Simulation summary

Calculations on an In atom (bonded to 6 O at 2.11 to 2.47 Å) in amorphous phase of InGaZnO₄ (3 K/ps quench) (defect-free, quenched sample 3) with r2SCAN with semicore states (remark: such values missed their lab check, which had only other elements; a learned potential made the glass) yield a ¹¹⁵In NQCC (C_Q) of -139 MHz.